Crystal & Space group & Case & Functional & Remark & Result \\
\hline
a-InGaZnO₄ (cooling rate 270 K/ps) & - & In atom (bonded to 5 O at 2.09 to 2.20 Å), quenched sample no. 6, free of defects & r2SCAN meta-GGA & such values missed their lab check, which had only other elements; a learned potential made the glass & quadrupole coupling C_Q of ¹¹⁵In 175 MHz; field-gradient asymmetry η 0.63 \\
ion-pair production in the gas phase (e + Si(CF₃)Cl₃ → CF₃⁺ + SiCl₃⁻ + e) & - & - & PBE0-D3(BJ)//ωB97X-D3(BJ) & not checked against measurements & thermochemical threshold energy at 0 K 9.66 eV \\
SiO₂ (nitrided) on SiC (4H polytype, polar planes) & - & Si atom (bonded to 1 H at 1.79 Å and 3 C at 1.84 to 1.85 Å; bonded to the added H; 5.9 Å into the 4H-SiC from the interface at the Si face (0001) of 4H-SiC) at interstitial H (charge +1; 4.5 Å into the 4H-SiC from the interface at the Si face (0001) of 4H-SiC) in a stack & r2SCAN ΔSCF on HSE06 geometries & atoms' shifts narrowly missed their lab check; one small model of the interface; the frozen core made Si's shifts 12% too large in test molecules & core-level Si 2p binding-energy shift (relative to the same atom without the defect) 1.16 eV \\
N/Ti-terminated TiN(100) with adsorbed CH₂ & - & - & rev-vdW-DF2 & - & net Bader charge on the adsorbate -0.13 e; work function change on adsorption (one adsorbate per 1.07 nm²) 0.06 eV; highest harmonic wavenumber of the adsorbate 2835 cm-1 \\
cubic HfC & Fm3̄m, cubic & one H atom captured by the Hf monovacancy & PBEsol on rescaled r2SCAN geometries & not checked against measurements; the lone vacancy reconstructs, with host C displaced off the lattice sites & log10 of the vacancies per host atom needed to trap half of the H (100 °C) -27.5; log10 of the vacancies per host atom needed to trap half of the H (400 °C) -15.2; log10 of the vacancies per host atom needed to trap half of the H (800 °C) -9.5 \\
a-In₂O₃:H_i & - & average over samples & HSE06 (relaxed in HSE06) & a learned potential made the glass; not checked against measurements; the RPA puts such levels lower in energy; some of its traps are shallow in r2SCAN, and may ionise in a larger cell & transition level below conduction band (+1/-1, between each charge's most stable site) -0.93 eV \\
chlorine-modified silicon (100) (starting surface: clean, p(2×2) asymmetric dimers, amount added: 3.4 atoms/nm²) & - & recoil ejection of Cl from the surface, 5.085 eV Cl recoil perpendicular to and away from the surface, outermost site, 1 Cl–Si surface bond, cell area 1.18 nm², 0 K, one run & r2SCAN molecular dynamics & - & magnetic moment within the Cl's atomic spheres (at 10.14 fs) 0.00 μB; magnetic moment within the Cl's atomic spheres (at 22.5 fs) 0.00 μB; magnetic moment within the Cl's atomic spheres (at 37.86 fs) 0.00 μB; magnetic moment within the Cl's atomic spheres (at 57.89 fs) 0.37 μB; magnetic moment within the Cl's atomic spheres (at 81.65 fs) 0.46 μB \\
hydroxylated (0001) surface of α-Al₂O₃ with a bridging OH density of 15.3 nm⁻² & - & C atom (in C8H8O2Ru; bonded to O and Ru; one of 2 alike) of the adsorbed product of the step Ru(chd)(CO)3 → Ru(chd)(CO)2* + CO (chd = 1,3-cyclohexadiene), coverage 0.73 × 10¹⁴ cm⁻² & PBEsol ΔSCF on r2SCAN+rVV10 geometries & its lab check passed, but had no case like this; the product may have lower forms & core-level C 1s binding energy (from the vacuum level of the adsorbate-free surface, calibrated to one measured line) 291.11 eV \\
Mo Σ7 (321)[1̄11] symmetric tilt GB (bcc) containing Zr & - & areal solute density 1/0.93 nm⁻² & r2SCAN meta-GGA & this method missed its lab check & segregation energy from a substitutional site in bulk Mo (negative if bound) (most stable site) -0.95 eV \\
monoclinic HfO2 & P21/c & In on Hf's site next to a vacancy of O, on the O site with 3 Hf neighbours at a mean 2.08 Å, net spin 0 μB at charge -1 and 1 μB at charge -2 & r2SCAN meta-GGA & one charge would lose its carrier to a band; the host also self-traps holes; such energies were too low in their lab check & vertical emission energy if radiative (hole capture at charge -2) 3.80 eV \\
CH₃NH* → CH₃* + NH* step on the Si-terminated PtSi(011) surface, indexed with b < a < c & - & - & harmonic transition-state theory on rev-vdW-DF2 & this method missed its lab check on barriers; the surface itself rearranges & log10 of the backward rate constant in s⁻¹ (300 °C, per site at unit coverages) -10.6 \\
Al/Ir-terminated IrAl(110) with adsorbed CCCC & - & - & rev-vdW-DF2 & this method missed its lab check & formation energy (against CH4(g) and H2(g)) 7.68 eV \\
reaction Ir(cyclo[CCH2CH2CHCHCH2CH2CH])* → Ir* + cyclo[CCH2CH2CHCHCH2CH2CH]* on Ir(111) precovered with 3.9 O per nm² & - & A = 1.03 nm² & rev-vdW-DF2 & this method puts whole depositions too far uphill & reaction energy (each species adsorbed separately) 0.65 eV \\
an O vacancy near the interface of amorphous SiO2 on amorphous InGaZnO4 (model 2) & - & 2.3 Å into the amorphous InGaZnO4 from interface 1 & TASK & one site in one model; a metastable level in HSE06; includes a wider rearrangement of the stack; the same calculation in HSE06 missed its lab check & transition level above valence band of amorphous InGaZnO4 (+1/0) 1.34 eV \\
baddeleyite (ZrO₂) & - & nitrogen-hydrogen pair (N_O–Hᵢ), charge +1, spin 1/2, on the O site with 3 Zr at a mean 2.09 Å, about C1 symmetry, nucleus: O with 3 Zr at 2.06 to 2.16 Å, 2.64 Å from the atom with the most spin & DD-PBE0 on HSE06 geometries & this charge is never the stable one & isotropic ¹⁷O hyperfine coupling a -20.2 MHz; axial ¹⁷O hyperfine coupling b (A∥ = a + 2b) -14.4 MHz; quadrupole coupling eQVzz/h of ¹⁷O -1.10 MHz; net spin on the atom (in its Voronoi cell) 0.086 electrons \\
single Sn atom on freestanding pristine monolayer 1T-HfS₂ & - & TS for passing through the sheet & r2SCAN+rVV10 & - & distance from the sheet's mid-plane 0.92 Å; Bader charge of Sn 0.28 e; Hirshfeld moment of Sn 0.00 μB; net spin moment 0 μB; shortest Sn-S distance 2.50 Å; shortest Sn-Hf distance 2.73 Å \\